Computed values

crystal & system & theory & remark & average zirconium Born charge along a [e] & mean Born effective charge Z*$_{bb}$ of Zr [e] & avg. Zr Born effective charge (BEC, cc component) [e] & average oxygen Born charge along a [e] & mean Born effective charge Z*$_{bb}$ of O [e] & avg. O Born effective charge (BEC, cc component) [e] \\
\hline
perovskite BaZrO$_3$ supercell of 8 formula units with 2 Ba replaced by Bi and another 1 Ba removed & lowest-energy config. found, stress = 0, SG P4mm, pseudocubic a ≤ b ≤ c & PBEsol on r2SCAN+rVV10 geometries & not checked against measurements & 5.59 & 5.59 & 6.22 & -2.82 & -2.82 & -2.85 \\